Calculated properties

compound & symmetry & case & theory & density of states within about 0.4 eV of the Fermi level [states/eV per atom] \\
\hline
Ca2Pt3Zn & R-3m & neutral N interstitial, 24-atom cell & vdW-DF3-opt2 & 0.361 \\